Calculated properties

Formula & Symmetry & Functional & Result \\
\hline
Sc$_8$Ge$_3$PTe$_4$ & R$\bar{3}$m, No. 166 & r2SCAN meta-GGA & mean Bader basin volume V$_{Bader}$ of Sc 11.8 Å3; mean Bader basin volume V$_{Bader}$ of Ge 31.8 Å3; mean Bader basin volume V$_{Bader}$ of P 30.2 Å3; mean Bader basin volume V$_{Bader}$ of Te 37.0 Å3 \\
Cs$_3$Sr$_2$PaS$_6$ & C2/m, No. 12 & r2SCAN+rVV10 & mean Bader basin volume V$_{Bader}$ of Cs 37.3 Å3; mean Bader basin volume V$_{Bader}$ of Sr 19.3 Å3; mean Bader basin volume V$_{Bader}$ of Pa 18.9 Å3; mean Bader basin volume V$_{Bader}$ of S 34.6 Å3 \\
PdAsTe & P2$_1$3, No. 198 & r2SCAN meta-GGA & mean Bader basin volume V$_{Bader}$ of Pd 18.0 Å3; mean Bader basin volume V$_{Bader}$ of As 20.4 Å3; mean Bader basin volume V$_{Bader}$ of Te 26.2 Å3 \\
Ca$_8$P$_5$Se & I$\bar{4}$, No. 82 & r2SCAN meta-GGA & mean Bader basin volume V$_{Bader}$ of Ca 14.2 Å3; mean Bader basin volume V$_{Bader}$ of P 36.9 Å3; mean Bader basin volume V$_{Bader}$ of Se 36.2 Å3 \\
Ba$_2$AuIn$_7$ & P4mm, No. 99 & r2SCAN meta-GGA & mean Bader basin volume V$_{Bader}$ of Ba 29.4 Å3; mean Bader basin volume V$_{Bader}$ of Au 30.5 Å3; mean Bader basin volume V$_{Bader}$ of In 28.7 Å3 \\
Na$_4$Pa$_3$NbN$_8$ & R$\bar{3}$m, No. 166 & r2SCAN meta-GGA & mean Bader basin volume V$_{Bader}$ of Na 8.9 Å3; mean Bader basin volume V$_{Bader}$ of Pa 16.9 Å3; mean Bader basin volume V$_{Bader}$ of Nb 11.1 Å3; mean Bader basin volume V$_{Bader}$ of N 17.0 Å3 \\
C$_7$H$_{16}$B$_9$N & Cc, No. 9 & r2SCAN+rVV10 & mean Bader basin volume V$_{Bader}$ of C 10.5 Å3; mean Bader basin volume V$_{Bader}$ of H 8.7 Å3; mean Bader basin volume V$_{Bader}$ of B 5.9 Å3; mean Bader basin volume V$_{Bader}$ of N 13.0 Å3 \\
MnGa$_6$ & P2$_1$/m, No. 11 & r2SCAN meta-GGA & mean Bader basin volume V$_{Bader}$ of Mn 13.0 Å3; mean Bader basin volume V$_{Bader}$ of Ga 18.3 Å3 \\